formula  functional  remark  result
the gas-phase reaction SeHBr → Se + HBr  PBE0-D3(BJ)  not checked against measurements; the products need a change of spin  one-step activation enthalpy at 298 K 201.2 kJ mol⁻¹; entropy of activation at 298 K and 1 bar (one step) 6 J/(mol K)
gas-phase reaction Zr(OEt)4 + NH3 → Zr(NH2)(OEt)3 + EtOH  PBE0-D3(BJ)  not checked against measurements; the saddle lies below the separated products; the barrier from the reactants' complex may be much higher  enthalpy of activation, ΔH‡, at T = 298 K for a single step, with separated reactants as the zero of enthalpy 30.5 kJ mol⁻¹; entropic term ΔS‡ of the one-step barrier at 298 K and 1 bar, measured from separated reactants -160 J/(mol K)
the gas-phase reaction InMe2(NEt2) → InMe2(NHEt) + C2H4  ωB97M-V//PBE0-D3(BJ)  not checked against measurements  one-step activation enthalpy at 298 K 259.1 kJ mol⁻¹; one-step Gibbs energy of the transition state relative to the reactants at 298 K and 1 bar 260 kJ mol⁻¹; one-step Gibbs energy of the transition state relative to the reactants at 500 K and 1 bar 259 kJ mol⁻¹; one-step Gibbs energy of the transition state relative to the reactants at 700 K and 1 bar 258 kJ mol⁻¹
gas-phase ligand exchange between GaF₃ and SiH₂Cl₂ to form GaClF₂ and SiH₂ClF  PW6B95-D3(BJ)//ωB97X-D3(BJ)  not checked against measurements  ΔH‡(298 K) relative to separated reactants on the singlet surface -35.0 kJ mol⁻¹
gas-phase reaction SiH3(NiPr2) + HF → SiH3F + HNiPr2  PBE0-D3(BJ)  not checked against measurements; the barrier from the reactants' complex may be much higher  enthalpy of activation, ΔH‡, at T = 298 K for a single step, with separated reactants as the zero of enthalpy 3.5 kJ mol⁻¹; entropic term ΔS‡ of the one-step barrier at 298 K and 1 bar, measured from separated reactants -163 J/(mol K)
vapor-phase SiF₂ insertion into a bond of SiH₂Cl₂ producing SiH₂ClSiClF₂  PBE0-D3(BJ)//ωB97X-D3(BJ)  the same calculation in ωB97M-V missed its lab check on activation energies  ΔH‡(298 K) relative to separated reactants on the singlet surface 34.1 kJ mol⁻¹
the gas-phase reaction GeEt4 + NH3 → GeEt3(NH2) + C2H6  ωB97M(2)//PBE0-D3(BJ)  not checked against measurements; the barrier from the reactants' complex may be much higher  enthalpy of activation, ΔH‡, at T = 298 K for a single step, with separated reactants as the zero of enthalpy 237.5 kJ mol⁻¹
gas-phase reaction TaCl5 + SiH4 → TaHCl4 + SiH3Cl  ωB97M(2)//PBE0-D3(BJ)  not checked against measurements  enthalpy of activation, ΔH‡, at T = 298 K for a single step, with separated reactants as the zero of enthalpy 73.9 kJ mol⁻¹
the gas-phase protolysis Pt(CH2CHCH2)2 + CH3OH → Pt(CH2CHCH2)(CH3O) + CH3CHCH2  ωB97M-V//ωB97X-D3(BJ)  this method missed its lab check on activation energies; the saddle lies below the separated products  ΔH‡(298 K) relative to separated reactants on the singlet surface 62.3 kJ mol⁻¹
abstraction reaction WF₆ + SiH₃ → WF₅ + SiH₃F in the gas phase  CCSD(T)//ωB97X-D3(BJ)  the same calculation in ωB97M-V missed its lab check on activation energies; strong spin-orbit coupling is left out; its basis overbinds saddles with such heavy atoms, so the barrier is probably too low  Δ‡H at 298 K (doublet PES, referenced to separated reactants) 35.0 kJ mol⁻¹
gas-phase reaction VMe4 + H2O → VMe3(OH) + CH4  r²SCAN-D4//PBE0-D3(BJ)  not checked against measurements; the barrier from the reactants' complex may be much higher  enthalpy of activation, ΔH‡, at T = 298 K for a single step, with separated reactants as the zero of enthalpy 12.8 kJ mol⁻¹
gas-phase reaction ZnMe(NEt2) → ZnHMe + EtN=CHMe  ωB97M(2)//PBE0-D3(BJ)  not checked against measurements  one-step activation enthalpy at 298 K 171.9 kJ mol⁻¹